## amorphous Ga-Zn oxide (Ga:Zn = 2:1), O atom (bonded to 2 Ga and 2 Zn; 3.70 Å from the defect) at an O vacancy holding one H (charge -1; as H on metal; the missing O was bonded to 2 Ga and 1 Zn; nearest metals Ga at 1.6 Å, Zn at 1.8 Å, Ga at 3.1 Å, Zn at 3.4 Å and Ga at 3.5 Å)
r2SCAN results
remark: not checked against measurements; a learned potential made the glass; metals trap two of the electrons; without the cell's charged background, about 0.2 eV higher per unit of positive charge; with the core hole its sign may differ
initial-state O 1s core-level binding energy shift relative to the O average in the defect-free film: -0.24 eV
initial-state O 1s core-level binding energy shift relative to the same atom in the defect-free structure: -0.06 eV

## bixbyite In2O3 (space group Ia-3), silicon at an interstitial site (Si(i)), 1×10²⁰ cm⁻³ of defects in the +4 charge state, neglecting phonon-carrier scattering
HSE06 (partly with r²SCAN force constants) + T-matrix and Boltzmann transport results
remark: the same calculation in r2SCAN missed its lab check on dopants that give free carriers; the defect's scattering is probably a little low
κL (300 K, boundary MFP 20 nm): 2.86 W/mK
κL (300 K, boundary MFP 100 nm): 4.04 W/mK
κL (300 K, boundary MFP 1000 nm): 6.22 W/mK

## Os (space group P63/mmc), F migration by the interstitial mechanism, in the fastest direction, along [001], under 1 bar each of HF and H2, as if the solution stayed dilute and no compound formed
PBEsol + harmonic transition-state theory on rescaled r²SCAN geometries and vibrations results
remark: not checked against measurements; reaching this path from the most stable site may cost more
log₁₀[Φ/(atoms m⁻¹ s⁻¹)] at 100 °C: -104.4
log₁₀[Φ/(atoms m⁻¹ s⁻¹)] at 400 °C: -49.9
log₁₀[Φ/(atoms m⁻¹ s⁻¹)] at 800 °C: -24.6

## W (space group Im-3m), random substitution of tungsten by antimony, defect-to-lattice-site ratio 3.0:100
PBEsol results
typical nearest-neighbor distance d(Sb–Sb): 5.35 Å
typical nearest-neighbor distance from Sb to W: 2.77 Å
typical nearest-neighbor distance d(W–W): 2.71 Å